Simulation summary

We ran MACE-MPA-0 (machine-learned potential) on Zr3AlN (Cmcm) (-1.5% uniaxial strain along [001]) and found that its strain energy per atom is 2.319 meV per atom and its applied uniaxial stress (σ > 0 for tension) is -2.868 GPa.
When Cr4CP3 (C2) (at 4 gigapascals) is calculated with optB88-vdW, the electronic density of states near the Fermi level (within about 0.4 eV) is 0.656 states/eV per atom.
When K3NaAg2SbBi (P1) is calculated with HSE06 hybrid DFT, the mass density is 4.224 g cm⁻³, the avg. NN distance rNN is 3.120 Å, the lattice parameter a is 8.332 Å, the b-axis length is 9.098 Å and the c lattice constant is 9.149 Å.
When PbFe2Si (P4/mmm) is calculated with RPA@PBEsol (remark: doubtful: it includes the strain energy of another functional's geometry), the ΔHf is 0.25 eV per atom.
We ran r²SCANh+SOC on Pb4Sn2S3Se3 (Cm) and found that its theoretical VBM–CBM gap is 0.51 eV.
When TlNiSe (C2/m) is calculated with HSE06 hybrid DFT (remark: doubtful: it relaxed to a cell whose proportions differ from the given one's by over 8%), the atomic volume is 23.5 Å³ per atom.
We ran r2SCAN meta-GGA on LuInO3 (Cmc21) and found that its theoretical VBM–CBM gap is 1.83 eV.
We ran PET-OMAD-S (machine-learned potential) on Al2Mo2C (P63/mmc) (remark: without LO-TO splitting) and found that its highest Γ-point phonon frequency is 666 cm^-1.